Simulation summary

* Hf-Mo compound HfMo in No. 35: MS2 N(E) within ~0.2 eV of EF 1.089 states/eV per atom